DFT results

When GaAlSeS2 (No. 8) is calculated with PET-OMAD-S (machine-learned potential), the K_0 is 68 GPa. We ran PET-OMAD-S+D3(BJ) (machine-learned potential) on NaBiCl4 (No. 12) and found that its K_0 is 17 GPa. We ran MACE-MPA-0 (machine-learned potential) on ordered Na0.5Li0.5TaO3 (No. 65) and found that its K_0 is 144 GPa. When SnPb3Se2S2 (No. 25) is calculated with SevenNet-0 (machine-learned potential), the K_0 is 34 GPa.